DFT results

amorphous InGaZnO₄, Zn atom (bonded to 4 O and 1 H; to 5 O without the defect; 1.85 Å from the defect) at an O vacancy holding one H (charge -1; as H on metal; the missing O was bonded to 1 Ga and 2 Zn; nearest metals Zn at 1.9 Å, Ga at 2.0 Å, Zn at 2.1 Å, Ga at 2.6 Å and Zn at 2.9 Å); LAK on r2SCAN geometries (remark: such values missed their lab check; a learned potential made the glass; metals trap two of the electrons, and in HSE06 such forms are almost never as stable as charge +1; includes a lasting rearrangement of the glass); quadrupole coupling C_Q of ⁶⁷Zn: 31.9 MHz